Computed values

Formula; Symmetry; Case; Theory; Formation energy [eV]
Al₃Ga₃Nb₂; P4̄m2, tetragonal; neutral Ga vacancy (VGa) (site 3 of 3), 32-atom cell, from the pure elements; PET-OMat-S+D3(BJ) (machine-learned potential); 2.22